DFT results

crystal & symmetry & functional & elastic constant C$_{13}$ [GPa] & elastic constant C$_{33}$ [GPa] & elastic constant C$_{44}$ [GPa] \\
\hline
tetragonal TaVC$_2$ & P4/mmm & r2SCAN & 140.7 & 686.5 & 193.4 \\
trigonal ordered In$_{0.5}$Ga$_{0.5}$S$_{0.25}$Se$_{0.75}$ & P3m1 & PBE+D3(BJ) & 10.88 & 37.49 & 8.85 \\